* O out-diffusion at Al-terminated Al3Ta(110), adsorbed oxygen at 4.3 atoms per nm² (3 per cell), only the most loosely bound atom below the surface, moving from its most favorable site between 2.15 and 5 Å deep to the most favorable one at most 2.15 Å deep: rev-vdW-DF2 (remark: not checked against measurements; not the effective barrier, as the route passes a lower minimum that would trap the atom) energy of the saddle point relative to the starting site (without zero-point energy) 0.38 eV
* O diffusion into the Si-terminated CoSi2(111) surface, 10.1 at./nm² of adsorbed O (5 per simulation cell), weakest-bound atom migrating from the shallower (≤ 2.58 Å) to the deeper (2.58–5.16 Å) subsurface region, most stable site in each, others as surface spectators: r2SCAN+rVV10 on rescaled rev-vdW-DF2 geometries (remark: not checked against measurements; the thin clean slab is slightly more stable with its upper planes slid; the layer reconstructs the surface, and other reconstructions may be lower; metastable, as a structure with a displaced host atom lies over 1 eV lower; the saddle leads to a state with a displaced host atom; not the effective barrier, as the route passes a lower minimum that would trap the atom) energy of the saddle point relative to the starting site (without zero-point energy) 1.04 eV
* inward diffusion of S at the Si-terminated NbSi2(10-12) surface, 1.0 S atoms/nm², from its most stable site up to 2.15 Å deep to that 2.15 to 4.3 Å deep: BEEF-vdW on rescaled rev-vdW-DF2 geometries (remark: not checked against measurements; a host atom moved far off its site; metastable, as a structure with a displaced host atom lies over 1 eV lower; the saddle leads to a state with a displaced host atom; not the effective barrier, as the route passes a lower minimum that would trap the atom) energy of the saddle point relative to the starting site (without zero-point energy) 0.95 eV
* O diffusion into the Si-terminated TaSi2(10-12) surface, 4.9 at./nm² of adsorbed O (5 per simulation cell), weakest-bound atom migrating from the shallower (≤ 2.15 Å) to the deeper (2.15–4.3 Å) subsurface region, most stable site in each, others as surface spectators: BEEF-vdW on rescaled rev-vdW-DF2 geometries (remark: not checked against measurements; not the effective barrier, as the route passes a lower minimum that would trap the atom) energy of the saddle point relative to the starting site (without zero-point energy) 2.46 eV